Computed values

Hf [P63/mmc], Ru migration by the vacancy mechanism, on Hf's site, paired with a vacancy of Hf / r²SCAN / magnetic moment of Ru (at the transition state): 0.0 μB / relaxation volume (at the transition state): -14.9 Å³ / shortest Ru-Hf distance (at the transition state): 2.47 Å
Cu [Fm-3m], solute Ru on the (111) surface, unreconstructed, with the B step (close-packed, with a triangular microfacet), on the vicinal (332) surface with terraces 11.7 Å wide, one Ru per 7.6 Å of step, with Ru in place of a top-layer Cu atom at the step's foot / RPBE on rescaled PBEsol geometries (remark: relaxed with another moment than this method's) / magnetic moment of Ru: 0.0 μB